Compound; Space group; Case; Method; Result
tetragonal Sr2Ti2Bi2OF2(100) surface; No. 139; d_slab = 4.1 Å; PBEsol+DMFT; "largest persistent d-electron local moment in the paramagnet 0.754 Bohr magnetons; largest instantaneous d-electron local moment 1.615 Bohr magnetons; quasiparticle mass renormalisation 1.841"
Mn6FePt; P4/mmm; -; PBEsol+DMFT; "largest persistent d-electron local moment in the paramagnet 1.959 Bohr magnetons; largest instantaneous d-electron local moment 2.720 Bohr magnetons"